First-principles data

PET-OMat-S (machine-learned potential) predicts that ZnHg2S2Se [Cmc21] has a frequency of the lowest Γ-point optical mode (negative values denote imaginary frequencies) of 26.71 cm^-1.
EAM (force field) predicts that FeCoNi3 [Imm2] has a frequency of the lowest Γ-point optical mode (negative values denote imaginary frequencies) of 87.41 cm^-1.
DFT (PBEsol) predicts that WIr8 [I4/mmm] has a frequency of the lowest Γ-point optical mode (negative values denote imaginary frequencies) of 110.2 cm^-1.
hybrid DFT (HSE06) gives LaAgGa [P63/mmc] a frequency of the lowest Γ-point optical mode (negative values denote imaginary frequencies) of 51.69 cm^-1.
PET-OMAD-S (machine-learned potential) predicts that Ga2B2N3P [R3m] has a frequency of the lowest Γ-point optical mode (negative values denote imaginary frequencies) of 98.36 cm^-1.
SevenNet-0 (machine-learned potential) predicts that Cu2HgPbSeTe3 [Cm] has a frequency of the lowest Γ-point optical mode (negative values denote imaginary frequencies) of 25.26 cm^-1.
MACE-MPA-0 (machine-learned potential) gives Sr2ScNbO6 [C2/m] a frequency of the lowest Γ-point optical mode (negative values denote imaginary frequencies) of 62.95 cm^-1.
PET-OMAD-S (machine-learned potential) gives LaPt2Sn2 [P4/nmm] a frequency of the lowest Γ-point optical mode (negative values denote imaginary frequencies) of -43.70 cm^-1.
r²SCAN+D3(BJ) predicts that C11H7AuIN [P-1] (at 2 GPa) has a frequency of the lowest Γ-point optical mode (negative values denote imaginary frequencies) of 27.92 cm^-1.
PET-OMat-S (machine-learned potential) gives MnFe4Pd4Ni [P4mm] a frequency of the lowest Γ-point optical mode (negative values denote imaginary frequencies) of 53.80 cm^-1.
EAM (force field) gives Ni3Co7 [C2/m] a frequency of the lowest Γ-point optical mode (negative values denote imaginary frequencies) of 103.1 cm^-1.
EAM (force field) gives Fe2Pd2Ni3 [C2/m] a frequency of the lowest Γ-point optical mode (negative values denote imaginary frequencies) of 94.12 cm^-1.